crystal; system; method; remark; result
bare copper(111); "reaction Hf(NMe2)4 → C8H23HfN4* + H* (by C-H scission; Hf(NMe2)4 = tetrakis(dimethylamido)hafnium) at a full inhibitor layer of butyltrihydroxysilane (bound by Si(nBu)(OH)3 → SiC4H11O3* + ½ H2; 5.4 per nm²), surface cell area 1.48 nm²"; r²SCAN+rVV10; "not checked against measurements; a surface atom is drawn up, over an unknown barrier; from a constrained structure, not a true saddle; the reference layer relaxed to a lower form"; "ETS relative to the separated reactants 2.70 eV; Ea from the adsorbed state 3.26 eV"
bare tungsten(110); "reaction Al(iBu)3 → Al(iBu)2* + iBu* (Al(iBu)3 = triisobutylaluminium) at a full inhibitor layer of aniline (bound by aniline → C6H6N* + ½ H2; 2.7 per nm²), surface cell area 1.48 nm²"; r²SCAN+rVV10; "not checked against measurements; an unconfirmed saddle"; "ETS relative to the separated reactants 1.53 eV; Ea from the adsorbed state 2.99 eV; transition-state energy difference between the inhibited and uninhibited surfaces (inhibited − uninhibited, each at its best site) 4.56 eV"
amorphous HfO2 with 6.7 OH per nm²; "reaction [C6H6N]* + HfCpCl3 → Cl* + [C6H6N]Hf(C5H5)Cl2 (HfCpCl3 = trichloro(cyclopentadienyl)hafnium) at a full inhibitor layer of aniline (bound by aniline + OH* → C6H6N* + H2O; 4.2 per nm²), less one molecule per cell,, 1.19 nm² cell"; r²SCAN+rVV10; "not checked against measurements; from a constrained structure, not a true saddle; one patch of a glass that a learned potential made"; "ETS relative to the separated reactants 0.13 eV; Ea from the adsorbed state 0.91 eV"
bare molybdenum(110); "reaction MoO2Cl2 → MoOCl2* + O* at a full inhibitor layer of CF3C2H4SH (bound by CF3C2H4SH → C3H4SF3* + ½ H2; 5.9 per nm²), surface cell area 1.54 nm²"; r²SCAN+rVV10; "not checked against measurements; the top may be a constrained point on the way into the layer"; "ETS relative to the separated reactants 3.52 eV; transition-state energy difference between the inhibited and uninhibited surfaces (inhibited − uninhibited, each at its best site) 8.68 eV"
bare TiN(100); "reaction MoO2Cl2 → MoO2Cl* + Cl* at a full inhibitor layer of CF3C2H4SH (bound by CF3C2H4SH → C3H4SF3* + ½ H2; 5.6 per nm²), 1.78 nm² cell"; r²SCAN+rVV10; "not checked against measurements; the top may be a constrained point on the way into the layer"; "ETS relative to the separated reactants 3.20 eV; transition-state energy difference between the inhibited and uninhibited surfaces (inhibited − uninhibited, each at its best site) 7.15 eV"
amorphous SiO2 with 4.1 OH/nm²; "reaction Mo(CO)6 → Mo(CO)5* + CO at a full inhibitor layer of octylphosphonic acid (bound by OctPO3H2 + OH* → PC8H18O3* + H2O; 4.1 per nm²), surface cell area 1.45 nm²"; optB88-vdW//r²SCAN+rVV10; "not checked against measurements; from a constrained structure, not a true saddle; one patch of a glass that a learned potential made; the slab has a lower form"; "ETS relative to the separated reactants 5.56 eV; Ea from the adsorbed state 6.25 eV; transition-state energy difference between the inhibited and uninhibited surfaces (inhibited − uninhibited, each at its best site) 5.42 eV"
amorphous Al2O3 with 7.2 OH/nm²; "reaction MoCl5 → MoCl4* + Cl* at a full inhibitor layer of 1,2-ethanedithiol (bound by ethanedithiol + OH* → C2H5S2* + H2O; 2.7 per nm²), surface cell area 1.11 nm²"; rev-vdW-DF2//r²SCAN+rVV10; "not checked against measurements; from a constrained structure, not a true saddle; one patch of a glass that a learned potential made; the slab has a lower form"; "ETS relative to the separated reactants -0.04 eV; Ea from the adsorbed state 1.20 eV; transition-state energy difference between the inhibited and uninhibited surfaces (inhibited − uninhibited, each at its best site) 1.37 eV"
bare Ru(0001); "reaction Ru(tmm)(CO)3 → Ru(tmm)(CO)2* + CO* (Ru(tmm)(CO)3 = tricarbonyl(trimethylenemethane)ruthenium) at a full inhibitor layer of diethyl sulfide (bound by Et2S → C2H5S* + C2H5*; 2.5 per nm²), 1.57 nm² cell"; rev-vdW-DF2//r²SCAN+rVV10; "not checked against measurements; the inhibitors move aside, over an unknown barrier; the top may be a constrained point on the way into the layer"; "ETS relative to the separated reactants 0.74 eV; transition-state energy difference between the inhibited and uninhibited surfaces (inhibited − uninhibited, each at its best site) 4.07 eV"